1. GeSi2 (P3m1, trigonal): PET-MAD-S 1.6 (machine-learned potential) volume per atom 21.0 A^3/atom
2. SnHfS4(110) (Imma, orthorhombic), 7.7 Å thick film: PBEsol electron affinity (EA) 5.28 eV